First-principles data

compound & case & method & remark & dopant E$_{seg}$ vs. mid-film position (favorable if negative) [eV per N] \\
\hline
free-standing ($\bar{1}$11) slab of monoclinic (P21/c) Hf$_{0.5}$Zr$_{0.5}$O$_{2}$ with 6 cation layers & Hf and Zr in alternate planes, with 2 H2O taken up on each face, doped with 2 N for O and 1 O vacancy per 44 Å² cell, dopants in the second cation layer at the face with the higher vacuum level before doping & PBEsol on r²SCAN+rVV10 geometries & the same calculation in r2SCAN+rVV10 missed its lab check & -0.051 \\